Ag8Cd4MnSn3Se12S4 in #8 | r²SCAN+rVV10 | formation energy from the elements -0.39 eV per atom